Simulation summary

Task: estimate the rev-vdW-DF2 result for Ir3Si4 [Pnma] (remark: not checked against measurements).
Answer: harmonic free energy of formation at 200 °C -0.613 eV/atom, harmonic free energy of formation at 300 °C -0.612 eV/atom and harmonic free energy of formation at 400 °C -0.612 eV/atom

Q: What does PBEsol + dilute-defect thermodynamics give for Cu3Al [No. 59] (Al-rich by 0.2 at.%, lattice parameter a smaller than b) (remark: the same calculation in r2SCAN missed its lab check on diffusion in compounds; a lower path may exist)?
A: The effective activation energy at 300 °C of diffusion by the Al antisite-vacancy pair, formation plus migration (along a) is 1.73 eV and the effective activation energy at 300 °C of diffusion by the divacancy, formation plus migration (along a) is 3.68 eV.